| formula | symmetry | system | method | remark | result |
|---|---|---|---|---|---|
| (110) Co4 Hf5 Zn1 surface | P4/mmm | 4.4 Å thick film | HSE06 | - | computed E_gap 0.00 eV |
| Mg4NiPtS8 | C2/m | - | v2-sregTM | - | N(E) within ~0.4 eV of EF 0.350 states/eV per atom |
| (100) As2 In3 P1 surface | Imm2 | 6.4 Å thick film | WC | doubtful: it includes the strain energy of another functional's geometry | specific surface energy 0.63 J/m² |
| As1 B5 N4 | Imm2 | Ge-on-B substitution (next to 3 N), 1/25 substitution | SOGGA | doubtful: it includes the strain energy of another functional's geometry | substitution energy 4.96 eV |
| C1 Se1 Ta2 Te1 | P3m1 | - | MS-B86bl | - | N(E) within ~0.2 eV of EF 0.191 states/eV per atom |
| Ag1 Cu3 Ti2 | P3m1 | - | PBEsol | - | lowest ω_opt(Γ) (< 0 if imaginary) 51.55 cm^-1 |
| (100) Cs2 F5 O1 V1 surface | I4mm | 12.4 Å thick film | PBEsol | - | ionization energy 7.57 eV |
| Nb2Mo2S7Se | P3m1 | As substituting for S (site 1 of 7), 1 in 21 | PET-OMAD-S (machine-learned potential) | doubtful: it includes the strain energy of another functional's geometry | substitution energy 2.05 eV |